Simulation summary

W$_3$TiO$_8$ (P2/m) | rVV10 | average DOS within approximately ±0.4 eV of the Fermi level: 0.462 states/eV per atom